Computed values

At the DFT (PBEsol) level, a Ti-for-Nb substitution in HfNb2C3 in No. 164 (1/8 substitution) shows a mean density of states in a window of roughly ±0.4 eV centred on EF of 0.293 states/eV per atom.
At the vdW-DF2 level, an I-for-Se substitution in AgCu8Se6 in No. 148 (1/12 substitution) shows a mean density of states in a window of roughly ±0.4 eV centred on EF of 0.511 states/eV per atom.
At the BEEF-vdW level, Y5SiTe5 in No. 12 shows a mean density of states in a window of roughly ±0.4 eV centred on EF of 0.261 states/eV per atom.
According to r2SCAN+SOC, Cd substituting for Ga in ZrAuGa2 in P4/mmm (1 in 16) has a mean density of states in a window of roughly ±0.4 eV centred on EF of 0.372 states/eV per atom.
According to TM, I substituting for Se (site 3 of 4) in W3VSe8 in P-6m2 (1 in 24) has a mean density of states in a window of roughly ±0.4 eV centred on EF of 0.212 states/eV per atom, a DOS spin polarization near EF of -23.38 %, a total spin magnetic moment of the cell of 2.386 Bohr magnetons and a maximum local spin moment of 0.779 Bohr magnetons.
According to DFT (PBEsol), Rh6TiAl in No. 25 has a mean density of states in a window of roughly ±0.4 eV centred on EF of 1.003 states/eV per atom and a mixing energy relative to Rh3Al and Rh3Ti in the Pmmn structure of 10.53 meV per atom.
At the DFT (PBEsol) level, Ba8CuPt15 in No. 166 shows a mean density of states in a window of roughly ±0.4 eV centred on EF of 0.470 states/eV per atom.
According to DFT (LDA), a neutral vacant Pd site in Ca2PtPdSn4 in No. 38 (periodic cell with 32 atoms) has a mean density of states in a window of roughly ±0.4 eV centred on EF of 0.381 states/eV per atom.
According to r2SCAN+SOC, a neutral Cu vacancy in HfPd2Cu in P4/mmm (32-atom cell) has a mean density of states in a window of roughly ±0.4 eV centred on EF of 0.310 states/eV per atom.
According to rev-vdW-DF2, a Zn-for-Si substitution (4-fold site) in La2TiRh4Si3 in No. 21 (1/9 substitution) has a mean density of states in a window of roughly ±0.4 eV centred on EF of 0.702 states/eV per atom.
At the DFT (r2SCAN) level, a neutral Sr self-interstitial in Sr2Pt4NiGe3 in No. 115 (periodic cell with 30 atoms) shows a mean density of states in a window of roughly ±0.4 eV centred on EF of 0.469 states/eV per atom.
According to MGGAC, an Ag-for-Ti substitution in Ti2TaNbCo12 in No. 123 (1/4 substitution) has a mean density of states in a window of roughly ±0.4 eV centred on EF of 0.657 states/eV per atom, a DOS spin polarization near EF of -80.99 %, a total spin magnetic moment of the cell of 21.4 Bohr magnetons and a maximum local spin moment of 1.421 Bohr magnetons.